DFT results

Ba4PtSn (C2/c)
functional: r2SCAN
Pt-site Vzz: 17.8 ×10²¹ V/m²
quadrupole asymmetry parameter for platinum: 0.80
Sn-site Vzz: 8.68 ×10²¹ V/m²
quadrupole asymmetry parameter for tin: 0.40

Zr3Ir2CuGa2Al (Amm2)
functional: r2SCAN
Ir-site Vzz: 40.5 ×10²¹ V/m²
quadrupole asymmetry parameter for iridium: 0.20
absolute value of eQV_zz/h at the iridium nucleus: 798 MHz
highest zero-field quadrupole resonance frequency of the Ir nuclei: 402 MHz

La3CuGe3 (Imm2)
functional: r2SCAN
Cu-site Vzz: 5.57 ×10²¹ V/m²
quadrupole asymmetry parameter for copper: 0.49
absolute value of eQV_zz/h at the copper nucleus: 29.7 MHz
highest zero-field quadrupole resonance frequency of the Cu nuclei: 15.4 MHz

CoNi2AuAl4 (R-3m)
functional: r2SCAN
Co-site Vzz: -0.12 ×10²¹ V/m²
absolute value of eQV_zz/h at the cobalt nucleus: 1.25 MHz
highest zero-field quadrupole resonance frequency of the Co nuclei: 0.268 MHz